vdW-DF-cx gives the (001) surface of AgAl3 (space group C2/m) (9.9 Å film) an electron work function of 4.0 eV.